Computed values

GGA-PBEsol predicts that a free-standing 2D crystal of VFeI$_6$ (remark: doubtful) has an ionisation energy of 5.07 eV.
GGA-PBEsol predicts that Co2PtCu4 [R3m] has a mean atomic volume of 11.9 Å³ per atom.
PET-OMAD-S (machine-learned potential) predicts that In$_5$P$_2$As$_2$Sb [R3m, No. 160] (remark: without LO-TO splitting) has a highest Γ-point phonon frequency of 313 1/cm.
PET-OMat-S (machine-learned potential) gives rutile-type PdF$_2$ [P4$_2$/mnm, No. 136] a minimum optical phonon frequency ω$_{min}$ at the Γ point (imaginary modes negative) of 94.46 1/cm.
GGA-PBEsol predicts that CrFe$_3$O$_6$ [R3, No. 146] (ε$_{biax}$ = +2% in the (0001) plane, all other strains zero) has a highest spin moment of any atom of 3.689 μB.
GGA-PBE predicts that AlF$_3$ [R$\bar{3}$c, No. 167] (cell parameters taken from CrF$_3$) (remark: doubtful) has a m$_h$* (harmonic average over directions) of 2.671 m_0.
r²SCAN predicts that FeB-type TiSi [Pnma] has an electronic density of states near the Fermi level (within about 0.2 eV) of 0.278 states/eV per atom.
GGA-PBE gives CoAgCu$_2$ [P2/m, No. 10] a net magnetic moment μ of 0.37 Bohr magnetons per atom.